Task: estimate the HSE06 ΔSCF on r2SCAN+rVV10 geometries result for a surface O atom (bonded to H and Si, and to Al of the adsorbate; 3.4 Å below the adsorbate-free surface's top heavy atom) beside intact adsorbed AlMe2Cl on α-cristobalite SiO2(101) surface with 2.4 OSi(CH3)3 and 2.4 OH groups per nm² (coverage 0.61 per nm²) (remark: its lab check passed, but had no case like this; one of several forms of this termination).
Answer: binding energy E_b of the oxygen 1s level with respect to the vacuum level of the surface without adsorbates (calibrated to one measured line) 539.15 eV and O 1s core-level shift with respect to the substrate line 1.92 eV

Q: What does PBEsol ΔSCF on r2SCAN+rVV10 geometries give for a surface O atom (bonded to 3 Zr, and to Si of the adsorbate; 0.8 Å below the adsorbate-free surface's top heavy atom) beside reacted SiHCl3 (split into Cl2HSi (on O and Zr) and Cl (on Zr)) on hydroxylated m-ZrO2(-111) at a bridging OH coverage of 4.5 nm⁻² (coverage 0.75 per nm²) (remark: its lab check passed, but had no case like this; other products may be lower)?
A: The binding energy E_b of the oxygen 1s level with respect to the vacuum level of the surface without adsorbates (calibrated to one measured line) is 535.45 eV and the O 1s core-level shift with respect to the substrate line is 0.62 eV.

Task: estimate the HSE06 ΔSCF on r2SCAN+rVV10 geometries result for an O atom (bonded to C and Si; one of 2 alike) of gaseous dimethoxydimethylsilane (SiMe2(OMe)2) (isolated molecule).
Answer: vacuum-referenced O 1s core-level binding energy calibrated against one experimental peak 537.68 eV and oxygen 1s core-electron binding energy shift (ΔCEBE) from O bonded to 2 H in gaseous H2O -2.22 eV

Q: What does HSE06 ΔSCF on r2SCAN+rVV10 geometries give for a surface O atom (bonded to 3 Al, and to Sn of the adsorbate; 0.1 Å below the adsorbate-free surface's top heavy atom; one of 3 alike) beside reacted SnCl4 (split into Cl3Sn (on Al and O) and Cl (on Al)) on clean α-Al2O3(0001) slab (coverage 0.73 per nm²) (remark: its lab check passed, but had no case like this; other products may be lower)?
A: The binding energy E_b of the oxygen 1s level with respect to the vacuum level of the surface without adsorbates (calibrated to one measured line) is 536.88 eV and the O 1s core-level shift with respect to the substrate line is 1.64 eV.

Task: estimate the HSE06 ΔSCF on r2SCAN+rVV10 geometries result for a surface O atom (bonded to H and Hf, and to W of the adsorbate; donating an H bond to O; 0.1 Å above the adsorbate-free surface's top heavy atom) beside intact adsorbed WF6 on OH-terminated m-HfO2(-111) (terminal OH: 2.3 nm⁻², bridging OH: 2.3 nm⁻²) (coverage 0.76 per nm²) (remark: its lab check passed, but had no case like this).
Answer: binding energy E_b of the oxygen 1s level with respect to the vacuum level of the surface without adsorbates (calibrated to one measured line) 537.28 eV and O 1s core-level shift with respect to the substrate line 2.08 eV